| formula | system | functional | remark | result |
|---|---|---|---|---|
| otherwise adsorbate-free InSb(110) surface | reaction Cl* + H* → HCl(g) (recombinative desorption) at two bonded surface atoms (In-Cl and Sb-H), 1.80 nm² slab cell | transition-state theory on rev-vdW-DF2//r2SCAN+rVV10 | r2SCAN+rVV10 missed its lab check on barriers | log10 of k in 1/s for the activated step at a temperature of 300 °C 4.9; log10 of k in 1/s for the activated step at a temperature of 400 °C 6.1; log10 of k in 1/s for the activated step at a temperature of 500 °C 7.0 |
| hydroxylated α-Al2O3(0001) slab carrying 15.3 bridging OH groups per square nanometre | reaction O-H* + (O)2GaEt* → (O)3Ga* + C2H6 (later ligand exchange; following O-H* + GaEt3 → O-GaEt2* + C2H6 and then O-H* + O-GaEt2* → (O)2GaEt* + C2H6; the grafted Ga is bonded to two O and one OH of the surface), periodic cell with a 1.37 nm² cross section | transition-state theory on rev-vdW-DF2//r2SCAN+rVV10 | r2SCAN+rVV10 missed its lab check on barriers | decimal log of the per-second rate constant for surmounting the reaction barrier at 100 °C -6.2; decimal log of the per-second rate constant for surmounting the reaction barrier at 200 °C -2.2; decimal log of the per-second rate constant for surmounting the reaction barrier at 300 °C 0.4; decimal log of the per-second rate constant for surmounting the reaction barrier at 400 °C 2.3 |
| stepped (0001) surface of 4H-SiC (bilayer step height), all other surface sites capped by H | reaction SiH2Cl* + H* → SiH2* + HCl(g) (elimination from an adsorbed fragment; the group's Cl leaves with the other site's H, and its Si atom bonds to that site) at an atom of a step's edge and a top atom bonded to it (C-SiH2Cl and Si-H), 2.62 nm² slab cell | transition-state theory on RPBE//r2SCAN+rVV10 | not checked against measurements; the reference surface relaxed to a lower form | log10 of k in 1/s for the activated step at a temperature of 1100 °C 5.4; log10 of k in 1/s for the activated step at a temperature of 1350 °C 6.8; log10 of k in 1/s for the activated step at a temperature of 1600 °C 7.8 |
| β-Si3N4(0001) (NH2: 6.0 nm⁻², NH: 6.0 nm⁻²) | etch step (*N)2(*NH)Si(OH) + HF(g) + H2O(g) → (*N)2SiF(OH)···*NH2 + H2O(g) (HF adding across the Si-N back bond (to *NH), with H2O as the proton's relay), periodic slab with a lateral area of 1.50 nm² | transition-state theory on HSE06-D3(BJ)//r2SCAN+rVV10 with a CCSD(T) cluster correction | r2SCAN+rVV10 missed its lab check on barriers; a proton is already shared or passed in the adsorbed state; the products lie above the transition state; this method's largest rise lies between other states | base-10 logarithm of the first-order rate constant in s⁻¹ for reaction of the adsorbed reactant at 25 °C -10.3; base-10 logarithm of the first-order rate constant in s⁻¹ for reaction of the adsorbed reactant at 250 °C -0.8; base-10 logarithm of the first-order rate constant in s⁻¹ for reaction of the adsorbed reactant at 600 °C 4.2 |